Relaxed structures from a DFT study of Mo5Si3 (I4/mcm); W5Si3-type structure, in shear on (110) along [001]

They can include metastable forms, forms that only their symmetry keeps from distorting, and reference structures, such as a clean host or a free molecule. Many lattices were held, and may come from another functional.

The crystal (Mo5Si3), relaxed in r2SCAN with its shear strain held at 1.4% and its other strains free:
{"group": "C2/m", "cell": {"a": 4.894, "b": 13.634, "c": 7.212, "beta": 109.03}, "sites": [["Mo", "4i", 0.2498, 0.5, 0.4996], ["Mo", "8j", 0.0999, 0.1765, 0.6991], ["Mo", "8j", 0.1763, 0.4004, 0.8529], ["Si", "4g", 0, 0.2501, 0], ["Si", "4h", 0, 0.3328, 0.5], ["Si", "4i", 0.1656, 0, 0.8344]]}

The crystal (Mo5Si3), relaxed in r2SCAN with its shear strain held at 3.5% and its other strains free:
{"group": "C2/m", "cell": {"a": 4.895, "b": 13.63, "c": 7.171, "beta": 107.94}, "sites": [["Mo", "4i", 0.2496, 0.5, 0.499], ["Mo", "8j", 0.1004, 0.1765, 0.6991], ["Mo", "8j", 0.1761, 0.4005, 0.8529], ["Si", "4g", 0, 0.2502, 0], ["Si", "4h", 0, 0.3329, 0.5], ["Si", "4i", 0.1632, 0, 0.8346]]}

The crystal (Mo5Si3), relaxed in r2SCAN with its shear strain held at 7% and its other strains free:
{"group": "C2/m", "cell": {"a": 4.899, "b": 13.614, "c": 7.115, "beta": 106.09}, "sites": [["Mo", "4i", 0.2494, 0.5, 0.4979], ["Mo", "8j", 0.1009, 0.1765, 0.6988], ["Mo", "8j", 0.1755, 0.4005, 0.8527], ["Si", "4g", 0, 0.2502, 0], ["Si", "4h", 0, 0.3331, 0.5], ["Si", "4i", 0.1594, 0, 0.8352]]}

The crystal (Mo5Si3), relaxed in r2SCAN with its shear strain held at 10.5% and its other strains free:
{"group": "C2/m", "cell": {"a": 4.905, "b": 13.591, "c": 7.074, "beta": 104.21}, "sites": [["Mo", "4i", 0.2493, 0.5, 0.4967], ["Mo", "8j", 0.1012, 0.1765, 0.6982], ["Mo", "8j", 0.1747, 0.4006, 0.8524], ["Si", "4g", 0, 0.2502, 0], ["Si", "4h", 0, 0.3333, 0.5], ["Si", "4i", 0.1559, 0, 0.8364]]}

The crystal (Mo5Si3), relaxed in r2SCAN with its shear strain held at 14% and its other strains free:
{"group": "C2/m", "cell": {"a": 4.913, "b": 13.56, "c": 7.049, "beta": 102.3}, "sites": [["Mo", "4i", 0.2492, 0.5, 0.4952], ["Mo", "8j", 0.1011, 0.1763, 0.6975], ["Mo", "8j", 0.1732, 0.4006, 0.8518], ["Si", "4g", 0, 0.2501, 0], ["Si", "4h", 0, 0.3336, 0.5], ["Si", "4i", 0.1533, 0, 0.8385]]}

The crystal (Mo5Si3), relaxed in r2SCAN with its shear strain held at 17.5% and its other strains free:
{"group": "C2/m", "cell": {"a": 4.921, "b": 13.521, "c": 7.043, "beta": 100.36}, "sites": [["Mo", "4i", 0.2491, 0.5, 0.4931], ["Mo", "8j", 0.0992, 0.176, 0.697], ["Mo", "8j", 0.1701, 0.4007, 0.8504], ["Si", "4g", 0, 0.2497, 0], ["Si", "4h", 0, 0.3337, 0.5], ["Si", "4i", 0.1505, 0, 0.8414]]}

The crystal (Mo5Si3), relaxed in r2SCAN with its shear strain held at 21% and its other strains free:
{"group": "C2/m", "cell": {"a": 4.927, "b": 13.468, "c": 7.064, "beta": 98.4}, "sites": [["Mo", "4i", 0.2492, 0.5, 0.4902], ["Mo", "8j", 0.0935, 0.1754, 0.6964], ["Mo", "8j", 0.1629, 0.4008, 0.8475], ["Si", "4g", 0, 0.2488, 0], ["Si", "4h", 0, 0.3333, 0.5], ["Si", "4i", 0.1465, 0, 0.8454]]}

The crystal (Mo5Si3), relaxed in r2SCAN with its shear strain held at 24.5% and its other strains free:
{"group": "C2/m", "cell": {"a": 4.938, "b": 13.395, "c": 7.105, "beta": 96.45}, "sites": [["Mo", "4i", 0.2497, 0.5, 0.487], ["Mo", "8j", 0.0843, 0.175, 0.695], ["Mo", "8j", 0.1499, 0.4013, 0.8427], ["Si", "4g", 0, 0.2465, 0], ["Si", "4h", 0, 0.333, 0.5], ["Si", "4i", 0.1394, 0, 0.8497]]}

The crystal (Mo5Si3), relaxed in r2SCAN with its shear strain held at 28% and its other strains free:
{"group": "C2/m", "cell": {"a": 4.934, "b": 13.342, "c": 7.165, "beta": 94.47}, "sites": [["Mo", "4i", 0.2496, 0.5, 0.5151], ["Mo", "8j", 0.0748, 0.3252, 0.6914], ["Mo", "8j", 0.139, 0.0988, 0.8394], ["Si", "4g", 0, 0.2569, 0], ["Si", "4h", 0, 0.1667, 0.5], ["Si", "4i", 0.1339, 0.5, 0.8521]]}

The crystal (Mo5Si3), relaxed in r2SCAN with its shear strain held at 28.88% and its other strains free:
{"group": "C2/m", "cell": {"a": 4.928, "b": 13.323, "c": 7.193, "beta": 93.95}, "sites": [["Mo", "4i", 0.2493, 0.5, 0.5158], ["Mo", "8j", 0.0708, 0.3253, 0.6898], ["Mo", "8j", 0.1355, 0.0992, 0.8381], ["Si", "4g", 0, 0.2586, 0], ["Si", "4h", 0, 0.1666, 0.5], ["Si", "4i", 0.1326, 0.5, 0.8528]]}

The crystal (Mo5Si3), relaxed in r2SCAN with its shear strain held at 26.34% and its other strains free:
{"group": "C2/m", "cell": {"a": 4.936, "b": 13.369, "c": 7.134, "beta": 95.41}, "sites": [["Mo", "4i", 0.25, 0, 0.4858], ["Mo", "8j", 0.0792, 0.3252, 0.693], ["Mo", "8j", 0.1447, 0.0988, 0.841], ["Si", "4g", 0, 0.2553, 0], ["Si", "4h", 0, 0.1668, 0.5], ["Si", "4i", 0.1368, 0.5, 0.8512]]}

The crystal (Mo5Si3), relaxed in PBEsol with its shear strain held at 1.4% and its other strains free:
{"group": "C2/m", "cell": {"a": 4.872, "b": 13.587, "c": 7.187, "beta": 109.01}, "sites": [["Mo", "4i", 0.2498, 0.5, 0.4996], ["Mo", "8j", 0.0999, 0.1761, 0.6989], ["Mo", "8j", 0.1758, 0.4005, 0.8522], ["Si", "4g", 0, 0.25, 0], ["Si", "4h", 0, 0.3325, 0.5], ["Si", "4i", 0.1659, 0, 0.835]]}

The crystal (Mo5Si3), relaxed in PBEsol with its shear strain held at 3.5% and its other strains free:
{"group": "C2/m", "cell": {"a": 4.873, "b": 13.582, "c": 7.145, "beta": 107.92}, "sites": [["Mo", "4i", 0.2496, 0.5, 0.499], ["Mo", "8j", 0.1004, 0.1761, 0.6989], ["Mo", "8j", 0.1754, 0.4005, 0.8522], ["Si", "4g", 0, 0.2501, 0], ["Si", "4h", 0, 0.3326, 0.5], ["Si", "4i", 0.1634, 0, 0.8352]]}

The crystal (Mo5Si3), relaxed in PBEsol with its shear strain held at 7% and its other strains free:
{"group": "C2/m", "cell": {"a": 4.877, "b": 13.562, "c": 7.09, "beta": 106.08}, "sites": [["Mo", "4i", 0.2495, 0.5, 0.498], ["Mo", "8j", 0.1011, 0.1761, 0.6986], ["Mo", "8j", 0.1746, 0.4006, 0.8519], ["Si", "4g", 0, 0.2501, 0], ["Si", "4h", 0, 0.3327, 0.5], ["Si", "4i", 0.1595, 0, 0.8359]]}

The crystal (Mo5Si3), relaxed in PBEsol with its shear strain held at 10.5% and its other strains free:
{"group": "C2/m", "cell": {"a": 4.884, "b": 13.535, "c": 7.05, "beta": 104.19}, "sites": [["Mo", "4i", 0.2493, 0.5, 0.4968], ["Mo", "8j", 0.1016, 0.1761, 0.6982], ["Mo", "8j", 0.1733, 0.4007, 0.8515], ["Si", "4g", 0, 0.2501, 0], ["Si", "4h", 0, 0.3329, 0.5], ["Si", "4i", 0.156, 0, 0.8371]]}

The crystal (Mo5Si3), relaxed in PBEsol with its shear strain held at 14% and its other strains free:
{"group": "C2/m", "cell": {"a": 4.892, "b": 13.498, "c": 7.027, "beta": 102.28}, "sites": [["Mo", "4i", 0.2491, 0.5, 0.4953], ["Mo", "8j", 0.1014, 0.176, 0.6976], ["Mo", "8j", 0.1712, 0.4008, 0.8507], ["Si", "4g", 0, 0.2498, 0], ["Si", "4h", 0, 0.3331, 0.5], ["Si", "4i", 0.1533, 0, 0.8392]]}

The crystal (Mo5Si3), relaxed in PBEsol with its shear strain held at 17.5% and its other strains free:
{"group": "C2/m", "cell": {"a": 4.901, "b": 13.452, "c": 7.023, "beta": 100.35}, "sites": [["Mo", "4i", 0.2491, 0.5, 0.4931], ["Mo", "8j", 0.0989, 0.1756, 0.697], ["Mo", "8j", 0.167, 0.4008, 0.849], ["Si", "4g", 0, 0.2492, 0], ["Si", "4h", 0, 0.333, 0.5], ["Si", "4i", 0.1501, 0, 0.8423]]}

The crystal (Mo5Si3), relaxed in PBEsol with its shear strain held at 21% and its other strains free:
{"group": "C2/m", "cell": {"a": 4.908, "b": 13.386, "c": 7.049, "beta": 98.38}, "sites": [["Mo", "4i", 0.2494, 0.5, 0.49], ["Mo", "8j", 0.0908, 0.175, 0.6959], ["Mo", "8j", 0.1571, 0.4009, 0.8448], ["Si", "4g", 0, 0.2477, 0], ["Si", "4h", 0, 0.3326, 0.5], ["Si", "4i", 0.1446, 0, 0.847]]}

The crystal (Mo5Si3), relaxed in PBEsol with its shear strain held at 28% and its other strains free:
{"group": "C2/m", "cell": {"a": 4.905, "b": 13.245, "c": 7.167, "beta": 94.4}, "sites": [["Mo", "4i", 0.2491, 0.5, 0.5147], ["Mo", "8j", 0.0713, 0.3256, 0.6894], ["Mo", "8j", 0.1333, 0.0994, 0.8369], ["Si", "4g", 0, 0.2595, 0], ["Si", "4h", 0, 0.1671, 0.5], ["Si", "4i", 0.1332, 0.5, 0.8531]]}

The crystal (Mo5Si3), relaxed in PBEsol with its shear strain held at 24.5% and its other strains free:
{"group": "C2/m", "cell": {"a": 4.915, "b": 13.315, "c": 7.091, "beta": 96.42}, "sites": [["Mo", "4i", 0.2499, 0.5, 0.4872], ["Mo", "8j", 0.0821, 0.1747, 0.6935], ["Mo", "8j", 0.1458, 0.401, 0.8409], ["Si", "4g", 0, 0.2449, 0], ["Si", "4h", 0, 0.3326, 0.5], ["Si", "4i", 0.1387, 0, 0.8508]]}

The crystal (Mo5Si3), relaxed in RPBE with its shear strain held at 1.4% and its other strains free:
{"group": "C2/m", "cell": {"a": 4.942, "b": 13.748, "c": 7.274, "beta": 109.05}, "sites": [["Mo", "4i", 0.2498, 0.5, 0.4996], ["Mo", "8j", 0.0999, 0.1763, 0.699], ["Mo", "8j", 0.1761, 0.4005, 0.8526], ["Si", "4g", 0, 0.2501, 0], ["Si", "4h", 0, 0.3328, 0.5], ["Si", "4i", 0.1656, 0, 0.8344]]}

The crystal (Mo5Si3), relaxed in RPBE with its shear strain held at 3.5% and its other strains free:
{"group": "C2/m", "cell": {"a": 4.943, "b": 13.743, "c": 7.232, "beta": 107.97}, "sites": [["Mo", "4i", 0.2496, 0.5, 0.499], ["Mo", "8j", 0.1004, 0.1763, 0.699], ["Mo", "8j", 0.1758, 0.4005, 0.8526], ["Si", "4g", 0, 0.2501, 0], ["Si", "4h", 0, 0.3329, 0.5], ["Si", "4i", 0.1631, 0, 0.8346]]}

The crystal (Mo5Si3), relaxed in RPBE with its shear strain held at 7% and its other strains free:
{"group": "C2/m", "cell": {"a": 4.947, "b": 13.725, "c": 7.175, "beta": 106.12}, "sites": [["Mo", "4i", 0.2493, 0.5, 0.4978], ["Mo", "8j", 0.101, 0.1763, 0.6987], ["Mo", "8j", 0.1751, 0.4005, 0.8524], ["Si", "4g", 0, 0.2502, 0], ["Si", "4h", 0, 0.333, 0.5], ["Si", "4i", 0.1591, 0, 0.8353]]}

The crystal (Mo5Si3), relaxed in RPBE with its shear strain held at 10.5% and its other strains free:
{"group": "C2/m", "cell": {"a": 4.954, "b": 13.697, "c": 7.135, "beta": 104.24}, "sites": [["Mo", "4i", 0.2491, 0.5, 0.4965], ["Mo", "8j", 0.1014, 0.1763, 0.6982], ["Mo", "8j", 0.1741, 0.4006, 0.852], ["Si", "4g", 0, 0.2502, 0], ["Si", "4h", 0, 0.3332, 0.5], ["Si", "4i", 0.1556, 0, 0.8366]]}

The crystal (Mo5Si3), relaxed in RPBE with its shear strain held at 14% and its other strains free:
{"group": "C2/m", "cell": {"a": 4.963, "b": 13.66, "c": 7.113, "beta": 102.33}, "sites": [["Mo", "4i", 0.2489, 0.5, 0.4949], ["Mo", "8j", 0.1011, 0.1761, 0.6976], ["Mo", "8j", 0.1723, 0.4007, 0.8513], ["Si", "4g", 0, 0.2499, 0], ["Si", "4h", 0, 0.3334, 0.5], ["Si", "4i", 0.1528, 0, 0.8385]]}

The crystal (Mo5Si3), relaxed in RPBE with its shear strain held at 17.5% and its other strains free:
{"group": "C2/m", "cell": {"a": 4.97, "b": 13.615, "c": 7.112, "beta": 100.39}, "sites": [["Mo", "4i", 0.2487, 0.5, 0.4926], ["Mo", "8j", 0.098, 0.1757, 0.6971], ["Mo", "8j", 0.1682, 0.4007, 0.8496], ["Si", "4g", 0, 0.2495, 0], ["Si", "4h", 0, 0.3333, 0.5], ["Si", "4i", 0.1497, 0, 0.8417]]}

The crystal (Mo5Si3), relaxed in RPBE with its shear strain held at 21% and its other strains free:
{"group": "C2/m", "cell": {"a": 4.978, "b": 13.556, "c": 7.136, "beta": 98.42}, "sites": [["Mo", "4i", 0.2489, 0.5, 0.4895], ["Mo", "8j", 0.0911, 0.1751, 0.6961], ["Mo", "8j", 0.1602, 0.4007, 0.846], ["Si", "4g", 0, 0.2482, 0], ["Si", "4h", 0, 0.333, 0.5], ["Si", "4i", 0.1453, 0, 0.8462]]}

The crystal (Mo5Si3), relaxed in RPBE with its shear strain held at 28% and its other strains free:
{"group": "C2/m", "cell": {"a": 4.98, "b": 13.422, "c": 7.246, "beta": 94.48}, "sites": [["Mo", "4i", 0.2496, 0.5, 0.5157], ["Mo", "8j", 0.0727, 0.3256, 0.6904], ["Mo", "8j", 0.138, 0.0992, 0.8381], ["Si", "4g", 0, 0.258, 0], ["Si", "4h", 0, 0.1668, 0.5], ["Si", "4i", 0.1346, 0.5, 0.8528]]}

The crystal (Mo5Si3), relaxed in RPBE with its shear strain held at 24.5% and its other strains free:
{"group": "C2/m", "cell": {"a": 4.987, "b": 13.482, "c": 7.178, "beta": 96.47}, "sites": [["Mo", "4i", 0.2495, 0.5, 0.4866], ["Mo", "8j", 0.0822, 0.1746, 0.694], ["Mo", "8j", 0.1486, 0.4009, 0.8418], ["Si", "4g", 0, 0.2456, 0], ["Si", "4h", 0, 0.3329, 0.5], ["Si", "4i", 0.1391, 0, 0.8502]]}

The crystal (Mo5Si3), relaxed in RPBE with its shear strain held at 28.88% and its other strains free:
{"group": "C2/m", "cell": {"a": 4.975, "b": 13.406, "c": 7.271, "beta": 93.96}, "sites": [["Mo", "4i", 0.2494, 0.5, 0.5162], ["Mo", "8j", 0.0697, 0.3257, 0.689], ["Mo", "8j", 0.1353, 0.0994, 0.8371], ["Si", "4g", 0, 0.2593, 0], ["Si", "4h", 0, 0.1666, 0.5], ["Si", "4i", 0.1338, 0.5, 0.8533]]}

The crystal (Mo5Si3), relaxed in RPBE with its shear strain held at 26.25% and its other strains free:
{"group": "C2/m", "cell": {"a": 4.986, "b": 13.453, "c": 7.208, "beta": 95.48}, "sites": [["Mo", "4i", 0.2499, 0, 0.4853], ["Mo", "8j", 0.0779, 0.3255, 0.6924], ["Mo", "8j", 0.1441, 0.0991, 0.8401], ["Si", "4g", 0, 0.256, 0], ["Si", "4h", 0, 0.167, 0.5], ["Si", "4i", 0.1376, 0.5, 0.8517]]}
